Compound  Symmetry  Theory  Conduction-band effective mass [m₀]
Rb4Cl3Br  Pmmm  LDA  0.33